Formula & Method & Cohesive energy E_coh [eV atom⁻¹] \\
\hline
B2 CoTi & r2SCAN+rVV10 & 5.36 \\